According to rev-vdW-DF2, CH3CH(CH2)CH3 on Al3Sc(111) with mixed Al/Sc termination (lateral cell area: 1.16 nm²) has a work function Φ at 0.9 nm⁻² of 3.99 eV, a mean Bader partial charge summed over each adsorbate, at 0.9 adsorbates per square nanometer of -0.74 e, a work function Φ at 1.7 nm⁻² of 3.98 eV, a mean Bader partial charge summed over each adsorbate, at 1.7 adsorbates per square nanometer of -0.77 e, a work function Φ at 2.6 nm⁻² of 3.82 eV and a mean Bader partial charge summed over each adsorbate, at 2.6 adsorbates per square nanometer of -0.77 e.
At the rev-vdW-DF2 level, an acac overlayer on the (111) face of molybdenum (1.2 nm² cell, acac: acetylacetonate) shows a work function Φ at 0.8 nm⁻² of 3.63 eV, a mean Bader partial charge summed over each adsorbate, at 0.8 adsorbates per square nanometer of -1.60 e, a work function Φ at 1.7 nm⁻² of 3.44 eV, a mean Bader partial charge summed over each adsorbate, at 1.7 adsorbates per square nanometer of -1.48 e, a work function Φ at 2.5 nm⁻² of 2.95 eV and a mean Bader partial charge summed over each adsorbate, at 2.5 adsorbates per square nanometer of -1.41 e.
According to r²SCAN, a freestanding 1.24-nm-thick (100)-oriented thin film of CoSi2 (cobalt disilicide) in Fm-3m (9-atomic-layer slab with two Si-terminated surfaces) (remark: this method missed its lab check on elements' work functions) has a work function Φ of 4.85 eV.
At the rev-vdW-DF2 level, an acac overlayer on the (111) face of nickel (1.32 nm² cell, acac: acetylacetonate) shows a work function Φ at 0.8 nm⁻² of 4.61 eV, a mean Bader partial charge summed over each adsorbate, at 0.8 adsorbates per square nanometer of -0.91 e, a work function Φ at 1.5 nm⁻² of 4.12 eV, a mean Bader partial charge summed over each adsorbate, at 1.5 adsorbates per square nanometer of -0.95 e, a work function Φ at 2.3 nm⁻² of 3.90 eV and a mean Bader partial charge summed over each adsorbate, at 2.3 adsorbates per square nanometer of -0.91 e.
At the rev-vdW-DF2 level, the OH adlayer on the Si/Ti-terminated C54-TiSi2(131) surface (a < b < c) (lateral cell area: 1.11 nm²) (remark: the surface itself rearranges; at best metastable in rev-vdW-DF2) shows a work function Φ at 13.6 nm⁻² of 4.00 eV, a mean Bader partial charge summed over each adsorbate, at 13.6 adsorbates per square nanometer of -0.75 e, a work function Φ at 14.5 nm⁻² of 3.55 eV, a mean Bader partial charge summed over each adsorbate, at 14.5 adsorbates per square nanometer of -0.79 e, a work function Φ at 15.4 nm⁻² of 3.95 eV and a mean Bader partial charge summed over each adsorbate, at 15.4 adsorbates per square nanometer of -0.77 e.
According to r2SCAN+rVV10, a pseudomorphic Ir overlayer on W(110) (2 ML) has a Φ of 5.63 eV, a d_min(first layer–W_sub) of 2.67 angstrom, a net Bader charge per atom of the first layer of -0.33 e, an abs(μ_spin) per atom (Hirshfeld, top layer) of 0.52 Bohr magnetons and a surface-layer d-band centre with respect to the Fermi level of -2.05 eV.
According to rev-vdW-DF2, a layer of CH3O adsorbed on the silicon-terminated (210) face of TiSi (indexed with b < c < a) (lateral cell area: 0.97 nm²) has a work function Φ at 1.0 nm⁻² of 4.27 eV, a mean Bader partial charge summed over each adsorbate, at 1.0 adsorbates per square nanometer of -0.50 e, a work function Φ at 2.1 nm⁻² of 4.03 eV, a mean Bader partial charge summed over each adsorbate, at 2.1 adsorbates per square nanometer of -0.51 e, a work function Φ at 3.1 nm⁻² of 3.90 eV and a mean Bader partial charge summed over each adsorbate, at 3.1 adsorbates per square nanometer of -0.52 e.
According to r2SCAN+rVV10, pseudomorphic Zr on clean TiC(100) (2 ML) has a Φ of 4.13 eV, a d_min(first layer–C_sub) of 2.32 angstrom, an abs(μ_spin) per atom (Hirshfeld, top layer) of 0.55 Bohr magnetons and a surface-layer d-band centre with respect to the Fermi level of 1.54 eV.
According to RPBE on rescaled r2SCAN geometries, a free-standing 1.57 nm diameter [110] nanowire of Cu in Fm-3m (43 atoms per repeat) (remark: this method missed its lab check on elements' work functions) has a work function Φ of 4.33 eV.
According to RPBE//r2SCAN+rVV10, NiAl (110) surface, bare before adsorption, with 13.0 × 10¹⁴ I atoms/cm² adsorbed (A = 0.92 nm² per surface cell) (remark: a rebuilt layer, which a real surface needn't reach; r2SCAN+rVV10 missed its lab check on level shifts) has a work function Φ of 4.74 eV and a modification-induced work function change, ΔΦ of 0.12 eV.
According to r2SCAN+rVV10, single ruthenium atom on free-standing graphene with a C monovacancy under a 6% biaxial tensile strain (adsorbed state, 71-atom supercell of the sheet) has a φ on the metal-atom side of 4.44 eV.
According to r2SCAN+rVV10, a single Ga atom on free-standing graphene with a six-atom hole (one ring) (adsorbed state, 66-atom supercell of the sheet) has a φ on the metal-atom side of 4.36 eV.
At the rev-vdW-DF2 level, CH3 on RhAl(110) with mixed Al/Rh termination (lateral cell area: 1.01 nm²) shows a work function Φ at 1.0 nm⁻² of 4.73 eV, a mean Bader partial charge summed over each adsorbate, at 1.0 adsorbates per square nanometer of -0.50 e, a work function Φ at 3.0 nm⁻² of 4.44 eV, a mean Bader partial charge summed over each adsorbate, at 3.0 adsorbates per square nanometer of -0.43 e, a work function Φ at 4.9 nm⁻² of 4.22 eV and a mean Bader partial charge summed over each adsorbate, at 4.9 adsorbates per square nanometer of -0.44 e.
At the RPBE on rescaled r2SCAN geometries level, a freestanding 0.5-nm-thick (100)-oriented thin film of Ta (tantalum) in Im-3m (3-atomic-layer-thick film) (remark: this method missed its lab check on elements' work functions) shows a work function Φ of 3.59 eV.
According to PBEsol on rescaled r2SCAN geometries, a free-standing 2.28 nm thick (100) film of Rh in Fm-3m (12 atomic layers) (remark: this method missed its lab check on elements' work functions) has a work function Φ of 5.21 eV.
According to r2SCAN+rVV10, a tantalum film strained to the in-plane lattice constant of monolayer MoS2 (2 ML) has a Φ of 4.59 eV, a d_min(first layer–S_sub) of 2.49 angstrom, a net Bader charge per atom of the first layer of 0.65 e, an abs(μ_spin) per atom (Hirshfeld, top layer) of 0.49 Bohr magnetons and a surface-layer d-band centre with respect to the Fermi level of 1.12 eV.
At the r2SCAN+rVV10 level, one Na atom on free-standing graphene with a divacancy whose 4 rim atoms are each terminated by one H (adsorbed state, 74-atom supercell of the sheet) shows a φ on the metal-atom side of 2.86 eV.
According to rev-vdW-DF2, atomic Si adlayer on Ru(10-11) (lateral cell area: 0.93 nm²) has a work function Φ at 9.7 nm⁻² of 5.10 eV, a mean Bader partial charge summed over each adsorbate, at 9.7 adsorbates per square nanometer of 0.34 e, a work function Φ at 11.9 nm⁻² of 5.18 eV, a mean Bader partial charge summed over each adsorbate, at 11.9 adsorbates per square nanometer of 0.30 e, a work function Φ at 15.1 nm⁻² of 5.04 eV and a mean Bader partial charge summed over each adsorbate, at 15.1 adsorbates per square nanometer of 0.25 e.
According to r²SCAN, a freestanding [111]-oriented nanowire, 0.75 nm in diameter, of Al (aluminum) in Fm-3m (19-atom repeat unit) (remark: this method missed its lab check on elements' work functions) has a work function Φ of 4.16 eV.
According to r2SCAN+rVV10, one Cs atom on free-standing graphene with a single C vacancy whose 3 rim atoms are replaced by N (where it lands, in a periodic sheet of 71 atoms) has a φ on the metal-atom side of 3.20 eV.
According to rev-vdW-DF2, oxygen adatom layer on the CoAl(110) surface exposing both aluminum and cobalt (lateral cell area: 0.91 nm²) has a work function Φ at 1.1 nm⁻² of 5.08 eV, a mean Bader partial charge summed over each adsorbate, at 1.1 adsorbates per square nanometer of -1.49 e, a work function Φ at 4.4 nm⁻² of 5.46 eV, a mean Bader partial charge summed over each adsorbate, at 4.4 adsorbates per square nanometer of -1.50 e, a work function Φ at 6.6 nm⁻² of 5.72 eV and a mean Bader partial charge summed over each adsorbate, at 6.6 adsorbates per square nanometer of -1.47 e.
According to r2SCAN+rVV10, a pseudomorphic Ti overlayer on Re(0001) (3 ML) has a Φ of 4.32 eV, a d_min(first layer–Re_sub) of 2.68 angstrom, an abs(μ_spin) per atom (Hirshfeld, top layer) of 1.18 Bohr magnetons and a surface-layer d-band centre with respect to the Fermi level of 1.30 eV.
At the r2SCAN+rVV10 level, single Sn atom on free-standing graphene with a C monovacancy (adsorbed state, 71-atom supercell of the sheet) shows a φ on the metal-atom side of 4.48 eV.
According to r2SCAN+rVV10, a pseudomorphic Au overlayer on Ir(111) (3 ML) has a Φ of 5.54 eV, a d_min(first layer–Ir_sub) of 2.89 angstrom, a net Bader charge per atom of the first layer of -0.02 e, an abs(μ_spin) per atom (Hirshfeld, top layer) of 0.00 Bohr magnetons and a surface-layer d-band centre with respect to the Fermi level of -3.77 eV.